{"compound": "Fe2VSe4", "space_group": "C2/m", "system": "sheet, 2 layers", "method": "rev-vdW-DF2", "mean distance to the nearest neighbour [Å]": 2.457, "height between the outermost atoms [Å]": 9.553, "mean spacing of the layers [Å]": 6.253}
{"compound": "Ni3Fe", "space_group": "I4/mmm", "system": "(100) surface, 5.2 Å film", "method": "DFT (PBEsol)", "mean distance to the nearest neighbour [Å]": 2.426, "distance between the film's outermost nuclei [Å]": 3.475, "shortest distance between two atoms [Å]": 2.421}
{"compound": "ordered GaTe0.25Se0.75", "space_group": "Cm", "system": "2D form, 1 layer", "method": "r2SCAN+D3(BJ)", "mean distance to the nearest neighbour [Å]": 2.469, "height between the outermost atoms [Å]": 4.935, "lattice constant a [Å]": 3.839, "lattice constant b [Å]": 6.623}
{"compound": "CaBi2", "space_group": "Cmcm", "system": "(001) surface, 9.1 Å film", "method": "r2SCAN meta-GGA", "mean distance to the nearest neighbour [Å]": 3.125, "distance between the film's outermost nuclei [Å]": 6.939, "shortest distance between two atoms [Å]": 3.013}
{"compound": "Co3 Mn1(110) surface", "space_group": "Pmmm", "system": "8.1 Å film", "method": "DFT (PBE)", "mean distance to the nearest neighbour [Å]": 2.425, "distance between the film's outermost nuclei [Å]": 7.028, "shortest distance between two atoms [Å]": 2.390}
{"compound": "Mn1 Na1 Sb1(100) surface", "space_group": "P4/nmm", "system": "8.7 Å film", "method": "DFT (PBEsol)", "remark": "not the ground state", "mean distance to the nearest neighbour [Å]": 2.718, "distance between the film's outermost nuclei [Å]": 6.475, "shortest distance between two atoms [Å]": 2.533}
{"compound": "SnSi2", "space_group": "I41/amd", "system": "(110) surface, 5.2 Å film", "method": "DFT-LDA", "mean distance to the nearest neighbour [Å]": 2.436, "distance between the film's outermost nuclei [Å]": 3.316, "shortest distance between two atoms [Å]": 2.318}
{"compound": "Mo1 S1 Se1", "space_group": "Pm", "system": "2D form, 2 layers", "method": "PBE+D3(BJ)", "mean distance to the nearest neighbour [Å]": 2.443, "height between the outermost atoms [Å]": 9.561, "mean spacing of the layers [Å]": 6.186}
{"compound": "Ga1 In4 P3 Sb2(11-20) surface", "space_group": "R3m", "system": "8.5 Å film", "method": "DFT (PBEsol)", "mean distance to the nearest neighbour [Å]": 2.544, "distance between the film's outermost nuclei [Å]": 7.739, "shortest distance between two atoms [Å]": 2.373}
{"compound": "ordered Zr0.6Ti0.4N(100) surface", "space_group": "C2/m", "system": "14.2 Å film", "method": "DFT (PBE)", "mean distance to the nearest neighbour [Å]": 2.131, "distance between the film's outermost nuclei [Å]": 13.40, "shortest distance between two atoms [Å]": 1.934}
{"compound": "Al1 Au1 Sn2(11-20) surface", "space_group": "P-3m1", "system": "9.0 Å film", "method": "DFT (PBEsol)", "mean distance to the nearest neighbour [Å]": 2.704, "distance between the film's outermost nuclei [Å]": 7.000, "shortest distance between two atoms [Å]": 2.582}
{"compound": "Ir1 Pd2 Rh1(010) surface", "space_group": "C2/m", "system": "5.4 Å film", "method": "DFT (PBEsol)", "mean distance to the nearest neighbour [Å]": 2.561, "distance between the film's outermost nuclei [Å]": 4.155, "shortest distance between two atoms [Å]": 2.501}
{"compound": "Cu1 In1 Te2(110) surface", "space_group": "I-42d", "system": "4.4 Å film", "method": "DFT (PBEsol)", "mean distance to the nearest neighbour [Å]": 2.568, "distance between the film's outermost nuclei [Å]": 2.795, "shortest distance between two atoms [Å]": 2.493}
{"compound": "In2 N5 Sc2 Y1(010) surface", "space_group": "Immm", "system": "9.3 Å film", "method": "DFT (PBEsol)", "mean distance to the nearest neighbour [Å]": 2.248, "distance between the film's outermost nuclei [Å]": 7.171, "shortest distance between two atoms [Å]": 2.192}
{"compound": "Al12 Mo1(001) surface", "space_group": "Im-3", "system": "7.5 Å film", "method": "DFT (PBEsol)", "mean distance to the nearest neighbour [Å]": 2.673, "distance between the film's outermost nuclei [Å]": 6.293, "shortest distance between two atoms [Å]": 2.641}
{"compound": "Cr2BrCl5", "system": "sheet", "method": "DFT (PBEsol)", "mean distance to the nearest neighbour [Å]": 2.343, "height between the outermost atoms [Å]": 2.794, "lattice constant a [Å]": 5.952, "lattice constant b [Å]": 10.45, "mean distance from Br to its 2 nearest neighbours [Å]": 2.469, "mean distance from Cl to its 2 nearest neighbours [Å]": 2.326}